First-principles data

bare a-Al2O3, surface Al atom (bonded to 3 O, and to O of the adsorbate; 0.6 Å below the adsorbate-free surface's top heavy atom) beside reacted H2O (split into OH (on Al) and H (on O)), coverage = 0.90/nm2 by PBEsol ΔSCF on r²SCAN+rVV10 geometries (remark: one small patch, and a learned potential made the glass; other products may be lower) → Al 2p3/2 binding energy shift relative to the substrate peak 0.22 eV